AgGaSe₂O₈ in No. 12
functional: DD-r²SCANH
computed largest eigenvalue gap in the neighborhood of the Fermi level: 4.716 eV
computed energy gap between occupied and unoccupied states: 4.716 eV